We ran HSE06@PBE on the (010) surface of diaspore (HAlO2) (Pnma) (4.3 Å film) and found that its ionization energy is 9.88 eV.
When the (110) VNiSi surface (F-43m, #216) (7.7 Å film) is calculated with DFT (PBE), the ionization energy is 4.83 eV.
When the (11-20) surface of Zn2STe (R3m) (4.0 Å film) is calculated with HSE06@PBE, the ionization energy is 6.36 eV.
When the (001) CsBSe<sub>3</sub> surface (P2<sub>1</sub>/c, #14) (6.1 Å film) is calculated with PBE+D3(BJ), the ionization energy is 4.35 eV.
We ran DFT-LDA on a freestanding sheet of TlI (Cmcm, #63) (2 layers) and found that its ionization energy is 5.38 eV. When TlI (Cmcm) is measured, the ionisation energy is 5.6 eV (p-type).
When the (001) MgO surface (Fm-3m, #225) (12.8 Å film) is calculated with PBE+D4, the ionization energy is 5.18 eV. In the lab, MgO (Fm-3m) shows an ionisation energy of 6.7 eV (MIES).
When the (11-20) In<sub>2</sub>CO surface (P3m1, #156) (3.7 Å film) is calculated with DFT (PBE), the ionization energy is 5.14 eV.
We ran DFT (PBE) on a (10-10) slab of greenockite (CdS) (10.9 Å film) and found that its ionization energy is 5.95 eV. In the lab, CdS (P63mc) shows an ionisation energy of 7.21 eV.